Simulation summary

Task: estimate the r2SCAN+rVV10//rev-vdW-DF2 result for SiH2Cl2 on Si-terminated Mo3Si(110) with 14.8 F atoms per nm² preadsorbed (periodic surface cell of 1.35 square nanometres) (remark: the same calculation in rev-vdW-DF2 missed its lab check on clean surfaces; the surface itself rearranges; the layer rearranges into a lower form than its reference; it may split as it lands; an adsorbed state may be short-lived; may include a further rebuilding of the surface; it binds differently on the clean surface).
Answer: change in adsorption energy relative to the clean surface (positive = weaker binding) 1.32 eV

Q: What does HSE06//r2SCAN+rVV10 give for H-capped 4H-SiC(000-1) with 1.0 H per nm² swapped for I (one H on every top C before exchange) (in-plane supercell area: 0.98 nm2) (remark: on the hexagonally stacked one of this polytype's two terraces; r2SCAN+rVV10 missed its lab check on level shifts)?
A: The vacuum-level shift ΔE_vac from the unmodified surface, with the slab-interior potential as reference is 0.47 eV.

Q: What does r2SCAN on r2SCAN+rVV10 geometries give for γ-InSe (R3m) with 3.12 % of the Se atoms substituted by Cl, i.e. 5.3×10²⁰ Cl per cm³ (bulk layered solid, neutral supercell doping, In-bonded site (3 neighbors) in the +z half of its layer, frozen undoped r2SCAN+rVV10 lattice, scalar-relativistic (no SOC)) (remark: the same calculation in HSE06 missed its lab check; the sampled k-points may miss some valleys)?
A: The increase in the optical gap ΔEg,opt (undoped host, equal electron density in jellium) is 0.875 eV, the optical effective mass of the undoped host with the same number of electrons added in a jellium background is 0.344 mₑ and the Drude plasma frequency of the pristine host with the same electron concentration and a uniform compensating background is 1.46 eV.

Q: What does r2SCAN on HSE06 geometries give for v(O)–La(Al) in alpha-Al2O3 (q = +1, S = 1/2, approximately C1 symmetry)?
A: The total spin population on the Al atoms is 0.49 electrons, the total spin population on the La atoms is 0.22 electrons and the total spin population on the O atoms is 0.28 electrons.

Q: What does PBEsol on rescaled r2SCAN geometries give for a B(i) center in cubic ScAl in No. 221 (P_B2H6 = P_H2 = 1 bar, solid solution only, compounds not considered) (remark: not checked against measurements)?
A: The log10 of the boron solubility (atoms per host atom) at 100 °C is -7.8 and the log10 of the boron solubility (atoms per host atom) at 400 °C is -2.0.

Q: What does TASK give for interstitial H near the interface of orthorhombic HfO2(100) on amorphous Al2O3 (3.5 Å into the amorphous Al2O3 from interface 1, bonded to 1 O at charge +1, bonded to 2 Al at charge -1) (remark: one site in one model; shallow levels aren't counted; its depth differs with its charge)?
A: The favoured charge state with the Fermi level at the valence band edge of orthorhombic HfO2 is 1 e and the most stable charge state for EF at the conduction band minimum of orthorhombic HfO2 is -1 e.

Task: estimate the r2SCAN on HSE06 geometries result for a Hg(Ga) center in GaN (charge +1, spin 1, about Cs symmetry, nucleus: Ga with 4 N at 1.93 to 1.96 Å, 3.92 Å from the atom with the most spin, mean of 2 alike).
Answer: ⁶⁹Ga quadrupolar coupling constant CQ -8.39 MHz and site spin magnetisation (Voronoi-cell integration) 0.001 electrons

Task: estimate the r2SCAN result for Ti(In)–N(O) in cubic In2O3 (charge 0, C1 symmetry, local vibrational mode: the 2nd highest of 3, mostly of atoms other than the defect's N, in a phonon gap) (remark: the structure may be metastable in r2SCAN).
Answer: fractional contribution to the mode kinetic energy from a Ti neighbour 1.85 Å away from the N of the defect 0.23, kinetic energy fraction of the mode localized on an In atom near the defect 0.09, normalized kinetic energy distribution (KED) weight in the mode for a neighboring O atom 2.73 Å away from the defect's N 0.09, kinetic energy fraction of the mode localized on an O atom near the defect 0.06, normalized kinetic energy distribution (KED) weight in the mode for a neighboring O atom 2.75 Å away from the defect's N 0.04 and normalized kinetic energy distribution (KED) weight in the mode for a neighboring In atom 2.26 Å away from the defect's N 0.03

Task: estimate the RPBE//r2SCAN+rVV10 result for the ligand transfer Cl* + SiI(CH3)3 → I* + SiCl(CH3)3, which hands I to a top Hf atom (originally bonded to 4 O and 3 Cl) on chlorinated monoclinic HfO2(-111) surface at a Cl coverage of 9.2 nm⁻² (in-plane supercell area: 1.31 nm2) (remark: not checked against measurements; a far lower form of the product probably exists; includes a rearrangement after desorption; includes the strain of a crowded layer).
Answer: product desorption energy -2.69 eV

Task: estimate the HSE06 on r2SCAN geometries result for an O atom (bonded to 3 In at 2.06 to 2.11 Å) in amorphous InGaZnO_x (In/Ga/Zn molar ratio 10/1/1) (no defects, quench #5) (remark: such values missed their lab check; a learned potential made the glass).
Answer: ¹⁷O C_Q 4.26 MHz

Q: What does PBEsol + non-self-consistent spin-orbit coupling on rescaled r2SCAN geometries give for a free-standing 0.21 nm thick (110) film of PtAl2 in Fm-3m (1 atomic layer, 300 K, current along [001]) (remark: not checked against measurements)?
A: The conductance per unit width in the ballistic limit is 2.62 G₀/nm, the area-specific ballistic conductance G_bal/A is 0.972 ×10¹⁵ S/m², the (G_bal/A)/(G_bal/A)_bulk is 1.12 and the conductivity relative to bulk at the same constant relaxation time is 0.831.

Task: estimate the PBEsol ΔSCF on r2SCAN+rVV10 geometries result for a surface Cl atom (bonded to Al of the adsorbate; 2.4 Å above the adsorbate-free surface's top heavy atom) beside reacted AlMe2(OiPr) (split into C4H10AlClO (with Cl from the slab, with no bond to the surface) and CH3 (on Ge)) on (2×1)-reconstructed Si0.5Ge0.5(100) with each dimer atom capped by a single Cl (surface concentration Γ = 0.82 nm⁻²) (remark: its lab check passed, but had no case like this; one random arrangement of the alloy; other products may be lower).
Answer: Cl 2p3/2 core ionization energy (relative to the vacuum level of the surface with no adsorbate, calibrated using one experimental peak) 204.42 eV

Task: estimate the PBEsol result for polar orthorhombic (Pca21) Hf0.5Zr0.5O2 with Ba on 6.25% of the cation sites and compensating vacancies on 3.12% of the O sites ((111) film at -2% biaxial strain, one quasi-random Hf15Zr15Ba2O62 cell) (remark: not checked against measurements).
Answer: calculated energy gap (counting any defect levels) 3.79 eV

Task: estimate the rev-vdW-DF2 result for an ordered monolayer of the thiol C12H26S (R-SH → RS* + ½ H2, R = dodecyl) on pristine Ti(0001) (molecules packed at 3.85 per nm², 2 to a cell) (remark: this kind of calculation missed its lab check; r2SCAN+rVV10's magnetism here may be an artefact; without spin, though the layer may be magnetic).
Answer: d_SAM (top uncoated-surface atom to top adsorbate atom, excl. H) 11.9 Å

Task: estimate the r2SCAN result for an ordinary Si-Si bond close to the interface of SiO2 with Si0.75Ge0.25(001) coherently strained to Si (1.6 Å into the Si0.75Ge0.25 from interface 1, total charge 0, reaction: Si-Si + H2S → Si-SH + H-Si) (remark: one path at one site in one model; an end point may not be fully relaxed; the reactants have a lower arrangement; the products have a lower arrangement; not checked against measurements).
Answer: ΔE = E_final − E_initial 1.05 eV

Q: What does rev-vdW-DF2//r2SCAN+rVV10 give for the reaction 1/2 H2(g) → H(surface) on initially bare Ag(111), after adsorbing 13.9 H per nm² (0.86 nm² cell) (remark: r2SCAN+rVV10 missed its lab check)?
A: The mean reaction energy between zero coverage and this coverage is 0.26 eV and the mean ΔE_rxn from 10.4 nm⁻² up to this coverage is 0.48 eV.

Task: estimate the ωB97M-V/C-PCM//B3LYP-D4 result for the aqueous cleavage of the Ge-N bond of Ge(OH)3-NHGeH3 (a cluster model of germanium oxynitride) by H2O2 (keeping its O-O bond) (explicit solvation by 3 further H2O, 1 mol dm⁻³ etchant, by an associative mechanism) (remark: this method missed its lab check).
Answer: free energy of adduct intermediate IM3 with respect to the isolated reactants at 25 °C -6.3 kJ/mol, ΔG(TS4) vs. separated reactants (Ge–N cleavage, 25 °C) 29.7 kJ/mol and product-complex free energy at 25 °C, referenced to the free reactants 4.8 kJ/mol

Q: What does harmonic transition-state theory on optB88-vdW//rev-vdW-DF2 give for the reaction (Cp)* → cyclo[CCHCHCHCH]* + H* on Al/Ru-terminated RuAl(110) (remark: the same calculation in rev-vdW-DF2 missed its lab check on barriers)?
A: The log10(kf/s⁻¹) at 200 °C is 7.5, the log10(kf/s⁻¹) at 300 °C is 8.5, the log10(kf/s⁻¹) at 400 °C is 9.2 and the 300 °C reverse rate constant per site at unit coverages, log10(k/s⁻¹) is 8.4.

Q: What does HSE06 on r2SCAN geometries give for an O atom (bonded to 1 Ga and 2 Zn at 1.81 to 2.01 Å) in amorphous gallium-zinc oxide (1:1 Ga:Zn) (no defects, quench #4) (remark: such values missed their lab check; a learned potential made the glass)?
A: The ¹⁷O C_Q is 5.10 MHz.

Task: estimate the rev-vdW-DF2 result for the reaction SiH3Cl* → SiH2Cl* + H* on Si-terminated TaSi2(10-12) precovered with 6.5 I per nm² (1.53 nm² cell) (remark: this method missed its lab check on clean surfaces' barriers; the barrier may be far too high, as the path may not begin at the reactant's lowest pose; the surface itself rearranges; the layer rearranges into a higher form than its reference, and a lower one may exist; the search may have missed a lower arrangement of the layer; getting through the layer probably has a higher barrier; it binds differently on the clean surface).
Answer: ΔETS relative to the clean surface (gas-phase reference for both) 1.63 eV

Task: estimate the PBEsol ΔSCF on r2SCAN+rVV10 geometries result for an N atom (in a molecule with no bond to the surface; bonded to 2 H and N; accepting an H bond from O; one of 2 alike) of intact adsorbed N2H4 on Si(100)-(2×1) with every dimer capped by one OH and one H, the OH groups aligned on one side of the row (surface concentration Γ = 0.85 nm⁻²) (remark: the surface is metastable, as it has a lower form).
Answer: N 1s core ionization energy (relative to the vacuum level of the surface with no adsorbate, calibrated using one experimental peak) 405.57 eV

Task: estimate the TASK result for N on O's site with added H near the interface of amorphous Al2O3 on β-Ga2O3(-201) (1.1 Å into β-Ga2O3 from interface 1) (remark: one site in one model; shallow levels aren't counted; the passivant doesn't stay bonded at the defect; includes a wider rearrangement of the stack).
Answer: ground-state charge q at the p-type limit (EF = VBM) of β-Ga2O3 2 e and thermodynamically stable charge state with Fermi level at the conduction band edge of β-Ga2O3 0.00 e

Task: estimate the r2SCAN+rVV10 result for the tetragonal P42/nmc phase of Hf0.5Zr0.5O2 with selenium on 1.56% of the anion sites (relaxed lattice parameters and positions (zero stress), one Hf16Zr16O63Se SQS, no configurational averaging) (remark: the tetragonal cell is distorted, and is tetragonal only on average).
Answer: Se effective coordination number 3.9 and mean bond length of selenium atoms 2.572 Å

Q: What does r2SCAN give for the 9 non-hydroxyl O atoms (those within 4 Å of the defect) at interstitial H (charge +1; as a hydroxyl; nearest metals Zn at 2.5 Å, Zn at 2.5 Å, Zn at 2.5 Å, Zn at 2.8 Å and Zn at 2.8 Å) in amorphous gallium-zinc oxide (1:2 Ga:Zn) (remark: not checked against measurements; a learned potential made the glass; without the cell's charged background, about 0.2 eV higher per unit of positive charge)?
A: The initial-state ⟨EB(defect) − EB(no defect)⟩ for the O 1s level of the same atoms is 0.09 eV.

Q: What does harmonic transition-state theory on rev-vdW-DF2 give for the reaction AlH3(N(CH3)3)* → AlH2(N(CH3)3)* + H* on Al-terminated Al3Ti(110) precovered with 3.6 CH3CH(CH3)O per nm² (periodic surface cell of 1.4 square nanometres) (remark: this method missed its lab check on clean surfaces' barriers; the layer rearranges into a higher form than its reference, and a lower one may exist; may be too fast, as any rise to the separated fragments isn't counted)?
A: The log10(kf/s⁻¹) at 200 °C is 13.0, the log10(kf/s⁻¹) at 300 °C is 13.1, the log10(kf/s⁻¹) at 400 °C is 13.1 and the log₁₀ of the reaction probability per gas-surface collision at 300 °C, without blocking by the layer is -0.1.

Q: What does r2SCAN+rVV10//rev-vdW-DF2 give for the reaction MoCp2Cl2* → MoCpCl2* + (Cp)* on Mo(110) precovered with 6.8 Cl per nm² (periodic surface cell of 1.75 square nanometres) (remark: the same calculation in rev-vdW-DF2 missed its lab check on clean surfaces' barriers; the path may rise further; any barrier to entering the layer is left out; only an estimate, as no saddle converged)?
A: The saddle-point energy with respect to the gaseous reactant is -0.35 eV.

Task: estimate the r2SCAN result for interstitial F in amorphous In-Ga-Zn oxide (In:Ga:Zn = 3:2:1) (remark: a learned potential made the glass; not checked against measurements; a lower hop is often missed; one hop doesn't show how mobile it is).
Answer: site-to-site standard deviation of the lowest single-hop migration barrier of F in charge state -1 0.33 eV

Q: What does binary-encounter-Bethe (BEB) theory on Hartree-Fock orbitals with an ωB97M-V threshold give for gaseous InBr3(CO) (name: tribromo(carbonyl)indium) (remark: this method missed its lab check)?
A: The total electron ionization (EI) cross-section maximum is 17.2 Å².

Q: What does LDA on r2SCAN+rVV10 geometries give for a shorted metal-ferroelectric-metal structure of Pca2_1 Hf0.5Zr0.5O2(001) with Ti-terminated TiN(111) as top and bottom electrodes (8 cation planes thick, ordered alloy, rock-salt TiN strained to fit the film, abrupt single-domain model, polarization counted from cubic fluorite, polarized from bottom to top, with one added H atom between cation planes 3 and 4 from the bottom, one per 79 Å², neutral cell) (remark: not checked against measurements; the film became distorted at an interface)?
A: The defect formation energy of the additional H, from H2 at 0 K, without corrections is 1.57 eV.

Task: estimate the r2SCAN+rVV10 result for the ligand transfer F* + SiCl4 → Cl* + SiFCl3, which hands Cl to the added Zn atom (originally bonded to 5 F) on ZnF2(110) surface with one added formula unit of ZnF2 (in-plane supercell area: 1.65 nm2).
Answer: TS Bader partial charge on the reacting F atom -0.78 e, TS Bader partial charge on the reacting Si atom 3.01 e and TS Bader partial charge on the reacting Cl atom -0.69 e

Q: What does ωB97M-V/SMD//B3LYP-D4 give for the second intermediate in the aqueous oxidation of the Si-H bond of SiH(NH2)2-H (a cluster model of hydrogen-rich nitride or polysilazane) by H2O2 (3 further explicit waters, etchant at 1 mol/L, multistep oxidation; at this point: adduct)?
A: The Wiberg index of the scissile Si–H bond to the leaving group is 0.86, the net atomic charge of the silicon centre from intrinsic atomic orbitals is 1.27 e, the q_IAO(leaving H) is -0.23 e and the bond order (Wiberg) of the new Si–O linkage is 0.57.

Task: estimate the transition-state theory on RPBE with r2SCAN+rVV10's prefactor result for a single nitrogen adatom on a bare NiAl(110) surface (remark: the same calculation in r2SCAN+rVV10 missed its lab check on barriers).
Answer: adatom hop rate per path along the easy diffusion direction at 25 °C 7.7e-09 s⁻¹, adatom hop rate per path along the easy diffusion direction at 100 °C 0.00013 s⁻¹, adatom hop rate per path along the easy diffusion direction at 250 °C 8.5 s⁻¹ and adatom hop rate per path along the easy diffusion direction at 400 °C 4000 s⁻¹